tetragonal Al₂VHf in P4/mmm, tetragonal by DFT-r2SCAN → density of states within about 0.2 eV of the Fermi energy 0.582 states/eV per atom, average band velocity magnitude at EF 3.950 10⁵ m/s, isotropically averaged Drude plasma energy 4.553 eV, basal-plane Drude plasma energy ħω_p 4.544 eV, intraband plasma frequency ωp (E ∥ c) 4.570 eV, (ρλ)_avg over directions 12.53 10⁻¹⁶ Ω m²